Simulation summary

Q: What does rigid-ion Morse (force field) give for Ruddlesden-Popper distrontium titanate (I4/mmm, no. 139) (+0.5% biaxial strain in the (110) plane)?
A: The frequency of the lowest Γ-point optical mode (negative values denote imaginary frequencies) is 105.4 cm⁻¹.

Task: estimate the GGA-PBEsol result for Al6BAs7 (R3m).
Answer: frequency of the lowest Γ-point optical mode (negative values denote imaginary frequencies) 39.21 cm⁻¹ and κ_L (⊥ c, 300 K) 20.70 W/(m K)

Q: What does GGA-PBEsol give for InCu2Sn4 (R-3m, no. 166)?
A: The frequency of the lowest Γ-point optical mode (negative values denote imaginary frequencies) is 53.86 cm⁻¹.

Task: estimate the GAM result for Ti2Ag (I4/mmm, no. 139).
Answer: frequency of the lowest Γ-point optical mode (negative values denote imaginary frequencies) 133.9 cm⁻¹